Task: estimate the SevenNet-l3i5+D3(BJ) (machine-learned potential) result for Cd incorporated on the In sublattice (Cd_In) (site 1 of 2) in gamma-indium monoselenide (substitution level 1/14).
Answer: energy of substitution 0.4 eV

Q: What does r2SCAN meta-GGA give for Cl incorporated on the Te sublattice (Cl_Te) in NiTeSe in P3m1, No. 156 (substitution level 1/9) (remark: doubtful: it includes the strain energy of another functional's geometry)?
A: The energy of substitution is -0.4 eV.